First-principles data

compound & case & method & remark & initial-state O 1s core-level shift (CLS) from the mean O binding energy in the defect-free film [eV] & initial-state O 1s core-level binding energy shift relative to the same atom in the defect-free structure [eV] \\
\hline
amorphous multicomponent oxide with In, Ga and Zn cations in a mole ratio of 2:3:1 & O atom (bonded to 1 In and 2 Ga; 2.79 Å from the defect) at interstitial H (charge +1; as a hydroxyl; nearest metals Ga at 2.5 Å, In at 2.6 Å, In at 2.8 Å, In at 2.8 Å and In at 3.1 Å) & r²SCAN & not checked against measurements; a learned potential made the glass; without the cell's charged background, about 0.2 eV higher per unit of positive charge; with the core hole its sign may differ & -0.32 & -0.42 \\